First-principles data

| Formula | Case | Method | Remark | Result |
|---|---|---|---|---|
| gaseous ZnEt(OSiMe3) | name: ethyl(trimethylsiloxo)zinc | G0W0@ωB97X-D3(BJ)//ωB97X-D3(BJ) | - | BE of occupied level 1 (levels counted from the highest, degeneracies grouped) 9.9 eV |
| gaseous AlCl2(NC4H8) | name: dichloro(pyrrolidino)aluminium | G0W0@ωB97X-D3(BJ)//ωB97X-D3(BJ) | - | BE of occupied level 1 (levels counted from the highest, degeneracies grouped) 9.1 eV |
| gaseous P(OEt)2 | name: diethoxophosphorus | G0W0@ωB97X-D3(BJ)//ωB97X-D3(BJ) | not checked against measurements | BE of occupied level 1 (levels counted from the highest, degeneracies grouped) 7.6 eV; BE of occupied level 2 (levels counted from the highest, degeneracies grouped) 10.1 eV; BE of occupied level 3 (levels counted from the highest, degeneracies grouped) 10.7 eV; BE of occupied level 4 (levels counted from the highest, degeneracies grouped) 11.1 eV; BE of occupied level 5 (levels counted from the highest, degeneracies grouped) 12.1 eV; BE of occupied level 6 (levels counted from the highest, degeneracies grouped) 12.1 eV |
| gaseous ScOBr | name: bromooxoscandium | G0W0@ωB97X-D3(BJ)//ωB97X-D3(BJ) | not checked against measurements | BE of occupied level 1 (levels counted from the highest, degeneracies grouped) 10.0 eV; BE of occupied level 2 (levels counted from the highest, degeneracies grouped) 10.3 eV; BE of occupied level 3 (levels counted from the highest, degeneracies grouped) 10.6 eV; BE of occupied level 4 (levels counted from the highest, degeneracies grouped) 11.0 eV; BE of occupied level 5 (levels counted from the highest, degeneracies grouped) 11.5 eV; BE of occupied level 6 (levels counted from the highest, degeneracies grouped) 22.6 eV |
| gaseous HfH(iPr)3 | name: hydridotriisopropylhafnium | G0W0@ωB97X-D3(BJ)//ωB97X-D3(BJ) | not checked against measurements | BE of occupied level 1 (levels counted from the highest, degeneracies grouped) 8.6 eV; BE of occupied level 2 (levels counted from the highest, degeneracies grouped) 10.1 eV; BE of occupied level 3 (levels counted from the highest, degeneracies grouped) 11.9 eV; BE of occupied level 4 (levels counted from the highest, degeneracies grouped) 11.9 eV; BE of occupied level 5 (levels counted from the highest, degeneracies grouped) 12.2 eV; BE of occupied level 6 (levels counted from the highest, degeneracies grouped) 12.3 eV |
| gaseous YCl3(AsH3) | name: (arsine)trichloroyttrium | G0W0@ωB97X-D3(BJ)//ωB97X-D3(BJ) | not checked against measurements | BE of occupied level 1 (levels counted from the highest, degeneracies grouped) 11.2 eV; BE of occupied level 2 (levels counted from the highest, degeneracies grouped) 11.5 eV; BE of occupied level 3 (levels counted from the highest, degeneracies grouped) 12.1 eV; BE of occupied level 4 (levels counted from the highest, degeneracies grouped) 12.2 eV; BE of occupied level 5 (levels counted from the highest, degeneracies grouped) 12.7 eV; BE of occupied level 6 (levels counted from the highest, degeneracies grouped) 14.9 eV |
| gaseous Ti(SiH3)(OMe)3 | name: trimethoxo(silyl)titanium | G0W0@ωB97X-D3(BJ)//ωB97X-D3(BJ) | not checked against measurements | BE of occupied level 1 (levels counted from the highest, degeneracies grouped) 8.6 eV; BE of occupied level 2 (levels counted from the highest, degeneracies grouped) 10.6 eV; BE of occupied level 3 (levels counted from the highest, degeneracies grouped) 10.9 eV; BE of occupied level 4 (levels counted from the highest, degeneracies grouped) 11.5 eV; BE of occupied level 5 (levels counted from the highest, degeneracies grouped) 11.7 eV; BE of occupied level 6 (levels counted from the highest, degeneracies grouped) 15.4 eV |
| gaseous MoH2F3 | name: trifluorodihydridomolybdenum | G0W0@ωB97X-D3(BJ)//ωB97X-D3(BJ) | not checked against measurements | BE of occupied level 1 (levels counted from the highest, degeneracies grouped) 9.7 eV; BE of occupied level 2 (levels counted from the highest, degeneracies grouped) 11.0 eV; BE of occupied level 3 (levels counted from the highest, degeneracies grouped) 11.3 eV; BE of occupied level 4 (levels counted from the highest, degeneracies grouped) 14.6 eV; BE of occupied level 5 (levels counted from the highest, degeneracies grouped) 14.8 eV; BE of occupied level 6 (levels counted from the highest, degeneracies grouped) 14.9 eV |
| gaseous InF3(PMe3) | name: trifluoro(trimethylphosphine)indium | G0W0@ωB97X-D3(BJ)//ωB97X-D3(BJ) | - | BE of occupied level 1 (levels counted from the highest, degeneracies grouped) 10.9 eV |
| gaseous BCl2(StBu) | name: (tert-butanethiolato)dichloroborane | G0W0@ωB97X-D3(BJ)//ωB97X-D3(BJ) | - | BE of occupied level 1 (levels counted from the highest, degeneracies grouped) 9.8 eV; BE of occupied level 2 (levels counted from the highest, degeneracies grouped) 11.0 eV; BE of occupied level 3 (levels counted from the highest, degeneracies grouped) 11.5 eV; BE of occupied level 4 (levels counted from the highest, degeneracies grouped) 11.9 eV; BE of occupied level 5 (levels counted from the highest, degeneracies grouped) 12.6 eV; BE of occupied level 6 (levels counted from the highest, degeneracies grouped) 13.3 eV |
| gaseous TaF4Cl | name: chlorotetrafluorotantalum | G0W0@ωB97X-D3(BJ)//ωB97X-D3(BJ) | not checked against measurements | BE of occupied level 1 (levels counted from the highest, degeneracies grouped) 13.1 eV; BE of occupied level 2 (levels counted from the highest, degeneracies grouped) 13.4 eV; BE of occupied level 3 (levels counted from the highest, degeneracies grouped) 14.6 eV; BE of occupied level 4 (levels counted from the highest, degeneracies grouped) 15.0 eV; BE of occupied level 5 (levels counted from the highest, degeneracies grouped) 15.5 eV; BE of occupied level 6 (levels counted from the highest, degeneracies grouped) 15.6 eV |
| gaseous W(CO)5(NMe3) | name: pentacarbonyl(trimethylamine)tungsten | G0W0@ωB97X-D3(BJ)//ωB97X-D3(BJ) | not checked against measurements | BE of occupied level 1 (levels counted from the highest, degeneracies grouped) 7.3 eV; BE of occupied level 2 (levels counted from the highest, degeneracies grouped) 7.8 eV; BE of occupied level 3 (levels counted from the highest, degeneracies grouped) 11.1 eV; BE of occupied level 4 (levels counted from the highest, degeneracies grouped) 13.5 eV; BE of occupied level 5 (levels counted from the highest, degeneracies grouped) 13.7 eV; BE of occupied level 6 (levels counted from the highest, degeneracies grouped) 13.8 eV |
| gaseous InMeBr2 | name: dibromo(methyl)indium | G0W0@ωB97X-D3(BJ)//ωB97X-D3(BJ) | - | BE of occupied level 1 (levels counted from the highest, degeneracies grouped) 10.3 eV |
| gaseous Zr(SiH3)(NMe2)3 | name: tris(dimethylamido)(silyl)zirconium | G0W0@ωB97X-D3(BJ)//ωB97X-D3(BJ) | not checked against measurements | BE of occupied level 1 (levels counted from the highest, degeneracies grouped) 8.1 eV; BE of occupied level 2 (levels counted from the highest, degeneracies grouped) 8.5 eV; BE of occupied level 3 (levels counted from the highest, degeneracies grouped) 8.6 eV; BE of occupied level 4 (levels counted from the highest, degeneracies grouped) 11.1 eV; BE of occupied level 5 (levels counted from the highest, degeneracies grouped) 11.2 eV; BE of occupied level 6 (levels counted from the highest, degeneracies grouped) 13.2 eV |
| gaseous BMe3(NMe3) | name: trimethyl(trimethylamine)boron | G0W0@ωB97X-D3(BJ)//ωB97X-D3(BJ) | - | BE of occupied level 1 (levels counted from the highest, degeneracies grouped) 9.7 eV; BE of occupied level 2 (levels counted from the highest, degeneracies grouped) 10.8 eV; BE of occupied level 3 (levels counted from the highest, degeneracies grouped) 12.3 eV; BE of occupied level 4 (levels counted from the highest, degeneracies grouped) 13.3 eV; BE of occupied level 5 (levels counted from the highest, degeneracies grouped) 13.8 eV; BE of occupied level 6 (levels counted from the highest, degeneracies grouped) 14.1 eV |
| gaseous Hf(NMe2)2(OH) | name: bis(dimethylamido)(hydroxo)hafnium | G0W0@ωB97X-D3(BJ)//ωB97X-D3(BJ) | not checked against measurements | BE of occupied level 1 (levels counted from the highest, degeneracies grouped) 5.8 eV; BE of occupied level 2 (levels counted from the highest, degeneracies grouped) 8.2 eV; BE of occupied level 3 (levels counted from the highest, degeneracies grouped) 8.5 eV; BE of occupied level 4 (levels counted from the highest, degeneracies grouped) 10.7 eV; BE of occupied level 5 (levels counted from the highest, degeneracies grouped) 11.4 eV; BE of occupied level 6 (levels counted from the highest, degeneracies grouped) 11.6 eV |
| gaseous GaCl2(NHtBu) | name: (tert-butylamido)dichlorogallium | G0W0@ωB97X-D3(BJ)//ωB97X-D3(BJ) | - | BE of occupied level 1 (levels counted from the highest, degeneracies grouped) 9.4 eV |
| gaseous Zr(SiCl3)Cl3 | name: trichloro(trichlorosilyl)zirconium | G0W0@ωB97X-D3(BJ)//ωB97X-D3(BJ) | not checked against measurements | BE of occupied level 1 (levels counted from the highest, degeneracies grouped) 9.9 eV; BE of occupied level 2 (levels counted from the highest, degeneracies grouped) 11.7 eV; BE of occupied level 3 (levels counted from the highest, degeneracies grouped) 12.1 eV; BE of occupied level 4 (levels counted from the highest, degeneracies grouped) 12.4 eV; BE of occupied level 5 (levels counted from the highest, degeneracies grouped) 12.7 eV; BE of occupied level 6 (levels counted from the highest, degeneracies grouped) 13.1 eV |
| gaseous GaMe(OMe) | name: methoxo(methyl)gallium | G0W0@ωB97X-D3(BJ)//ωB97X-D3(BJ) | not checked against measurements | BE of occupied level 1 (levels counted from the highest, degeneracies grouped) 7.7 eV; BE of occupied level 2 (levels counted from the highest, degeneracies grouped) 10.2 eV; BE of occupied level 3 (levels counted from the highest, degeneracies grouped) 10.8 eV; BE of occupied level 4 (levels counted from the highest, degeneracies grouped) 11.6 eV; BE of occupied level 5 (levels counted from the highest, degeneracies grouped) 12.4 eV; BE of occupied level 6 (levels counted from the highest, degeneracies grouped) 14.2 eV |
| gaseous HfCl2(OiPr) | name: dichloro(isopropoxo)hafnium | G0W0@ωB97X-D3(BJ)//ωB97X-D3(BJ) | not checked against measurements | BE of occupied level 1 (levels counted from the highest, degeneracies grouped) 7.3 eV; BE of occupied level 2 (levels counted from the highest, degeneracies grouped) 11.3 eV; BE of occupied level 3 (levels counted from the highest, degeneracies grouped) 11.8 eV; BE of occupied level 4 (levels counted from the highest, degeneracies grouped) 12.0 eV; BE of occupied level 5 (levels counted from the highest, degeneracies grouped) 12.7 eV; BE of occupied level 6 (levels counted from the highest, degeneracies grouped) 13.2 eV |
| gaseous Ta(NtBu)(NEt2)2 | name: (tert-butylimido)bis(diethylamido)tantalum | G0W0@ωB97X-D3(BJ)//ωB97X-D3(BJ) | not checked against measurements | BE of occupied level 1 (levels counted from the highest, degeneracies grouped) 6.3 eV; BE of occupied level 2 (levels counted from the highest, degeneracies grouped) 8.0 eV; BE of occupied level 3 (levels counted from the highest, degeneracies grouped) 8.2 eV; BE of occupied level 4 (levels counted from the highest, degeneracies grouped) 8.6 eV; BE of occupied level 5 (levels counted from the highest, degeneracies grouped) 8.8 eV; BE of occupied level 6 (levels counted from the highest, degeneracies grouped) 10.9 eV |
| gaseous NbF5(OH2) | name: aquapentafluoroniobium | G0W0@ωB97X-D3(BJ)//ωB97X-D3(BJ) | not checked against measurements | BE of occupied level 1 (levels counted from the highest, degeneracies grouped) 14.2 eV; BE of occupied level 2 (levels counted from the highest, degeneracies grouped) 14.6 eV; BE of occupied level 3 (levels counted from the highest, degeneracies grouped) 14.9 eV; BE of occupied level 4 (levels counted from the highest, degeneracies grouped) 15.3 eV; BE of occupied level 5 (levels counted from the highest, degeneracies grouped) 15.7 eV; BE of occupied level 6 (levels counted from the highest, degeneracies grouped) 16.3 eV |
| gaseous HCO | name: formyl radical | G0W0@ωB97X-D3(BJ)//ωB97X-D3(BJ) | not checked against measurements | BE of occupied level 1 (levels counted from the highest, degeneracies grouped) 9.5 eV; BE of occupied level 2 (levels counted from the highest, degeneracies grouped) 14.3 eV; BE of occupied level 3 (levels counted from the highest, degeneracies grouped) 15.6 eV; BE of occupied level 4 (levels counted from the highest, degeneracies grouped) 15.8 eV; BE of occupied level 5 (levels counted from the highest, degeneracies grouped) 17.0 eV; BE of occupied level 6 (levels counted from the highest, degeneracies grouped) 17.7 eV |
| gaseous IrO2Br | name: bromodioxoiridium | G0W0@ωB97X-D3(BJ)//ωB97X-D3(BJ) | not checked against measurements | BE of occupied level 1 (levels counted from the highest, degeneracies grouped) 10.2 eV; BE of occupied level 2 (levels counted from the highest, degeneracies grouped) 11.3 eV; BE of occupied level 3 (levels counted from the highest, degeneracies grouped) 11.5 eV; BE of occupied level 4 (levels counted from the highest, degeneracies grouped) 12.5 eV; BE of occupied level 5 (levels counted from the highest, degeneracies grouped) 13.1 eV; BE of occupied level 6 (levels counted from the highest, degeneracies grouped) 13.2 eV |
| gaseous Ge(OH)4 | name: tetrahydroxygermane | G0W0@ωB97X-D3(BJ)//ωB97X-D3(BJ) | - | BE of occupied level 1 (levels counted from the highest, degeneracies grouped) 12.2 eV; BE of occupied level 2 (levels counted from the highest, degeneracies grouped) 12.5 eV; BE of occupied level 3 (levels counted from the highest, degeneracies grouped) 12.8 eV; BE of occupied level 4 (levels counted from the highest, degeneracies grouped) 13.6 eV; BE of occupied level 5 (levels counted from the highest, degeneracies grouped) 14.2 eV; BE of occupied level 6 (levels counted from the highest, degeneracies grouped) 14.4 eV |
| gaseous Zr(MeCp)2Me | name: methylbis(methylcyclopentadienyl)zirconium | G0W0@ωB97X-D3(BJ)//ωB97X-D3(BJ) | not checked against measurements | BE of occupied level 1 (levels counted from the highest, degeneracies grouped) 5.6 eV; BE of occupied level 2 (levels counted from the highest, degeneracies grouped) 8.4 eV; BE of occupied level 3 (levels counted from the highest, degeneracies grouped) 8.6 eV; BE of occupied level 4 (levels counted from the highest, degeneracies grouped) 8.9 eV; BE of occupied level 5 (levels counted from the highest, degeneracies grouped) 9.1 eV; BE of occupied level 6 (levels counted from the highest, degeneracies grouped) 12.4 eV |
| gaseous NEt3 | name: triethylamine | G0W0@ωB97X-D3(BJ)//ωB97X-D3(BJ) | - | BE of occupied level 1 (levels counted from the highest, degeneracies grouped) 8.2 eV; BE of occupied level 2 (levels counted from the highest, degeneracies grouped) 11.9 eV; BE of occupied level 3 (levels counted from the highest, degeneracies grouped) 12.2 eV; BE of occupied level 4 (levels counted from the highest, degeneracies grouped) 12.5 eV; BE of occupied level 5 (levels counted from the highest, degeneracies grouped) 13.0 eV; BE of occupied level 6 (levels counted from the highest, degeneracies grouped) 13.4 eV |
| gaseous GaMe(nPr) | name: methyl(propyl)gallium | G0W0@ωB97X-D3(BJ)//ωB97X-D3(BJ) | not checked against measurements | BE of occupied level 1 (levels counted from the highest, degeneracies grouped) 7.0 eV; BE of occupied level 2 (levels counted from the highest, degeneracies grouped) 9.2 eV; BE of occupied level 3 (levels counted from the highest, degeneracies grouped) 9.7 eV; BE of occupied level 4 (levels counted from the highest, degeneracies grouped) 12.2 eV; BE of occupied level 5 (levels counted from the highest, degeneracies grouped) 12.3 eV; BE of occupied level 6 (levels counted from the highest, degeneracies grouped) 12.8 eV |
| gaseous SiMe2(CF3) | name: dimethyl(trifluoromethyl)silicon | G0W0@ωB97X-D3(BJ)//ωB97X-D3(BJ) | not checked against measurements | BE of occupied level 1 (levels counted from the highest, degeneracies grouped) 8.7 eV; BE of occupied level 2 (levels counted from the highest, degeneracies grouped) 11.8 eV; BE of occupied level 3 (levels counted from the highest, degeneracies grouped) 12.0 eV; BE of occupied level 4 (levels counted from the highest, degeneracies grouped) 14.6 eV; BE of occupied level 5 (levels counted from the highest, degeneracies grouped) 14.6 eV; BE of occupied level 6 (levels counted from the highest, degeneracies grouped) 14.7 eV |
| gaseous S(NEt2)2 | name: bis(diethylamido)sulfur | G0W0@ωB97X-D3(BJ)//ωB97X-D3(BJ) | - | BE of occupied level 1 (levels counted from the highest, degeneracies grouped) 8.4 eV; BE of occupied level 2 (levels counted from the highest, degeneracies grouped) 8.5 eV; BE of occupied level 3 (levels counted from the highest, degeneracies grouped) 8.9 eV; BE of occupied level 4 (levels counted from the highest, degeneracies grouped) 11.6 eV; BE of occupied level 5 (levels counted from the highest, degeneracies grouped) 12.2 eV; BE of occupied level 6 (levels counted from the highest, degeneracies grouped) 12.4 eV |
| gaseous SiF2(NEtMe) | name: (ethylmethylamido)difluorosilicon | G0W0@ωB97X-D3(BJ)//ωB97X-D3(BJ) | not checked against measurements | BE of occupied level 1 (levels counted from the highest, degeneracies grouped) 8.5 eV; BE of occupied level 2 (levels counted from the highest, degeneracies grouped) 9.5 eV; BE of occupied level 3 (levels counted from the highest, degeneracies grouped) 10.3 eV; BE of occupied level 4 (levels counted from the highest, degeneracies grouped) 12.7 eV; BE of occupied level 5 (levels counted from the highest, degeneracies grouped) 13.2 eV; BE of occupied level 6 (levels counted from the highest, degeneracies grouped) 13.6 eV |
| gaseous SeO2Cl | name: chlorodioxoselenium | G0W0@ωB97X-D3(BJ)//ωB97X-D3(BJ) | not checked against measurements | BE of occupied level 1 (levels counted from the highest, degeneracies grouped) 11.5 eV; BE of occupied level 2 (levels counted from the highest, degeneracies grouped) 12.0 eV; BE of occupied level 3 (levels counted from the highest, degeneracies grouped) 12.3 eV; BE of occupied level 4 (levels counted from the highest, degeneracies grouped) 12.7 eV; BE of occupied level 5 (levels counted from the highest, degeneracies grouped) 12.9 eV; BE of occupied level 6 (levels counted from the highest, degeneracies grouped) 12.9 eV |